Calculated properties

A Ta_Ti center in Ti₂C (space group I4₁/amd) (site fraction 1/16) was studied in HSE06, where its density of electronic states g(E) within roughly 0.4 eV on either side of the Fermi level equals 0.286 states/eV per atom.